## ScPdCuGe2 (I-4m2), -3.6% biaxial strain in the (001) plane
HSE06 results
remark: without LO-TO splitting
top optical phonon: 311 cm-1

## MoZnSb (I4mm)
PBEsol results
remark: without LO-TO splitting
top optical phonon: 201 cm-1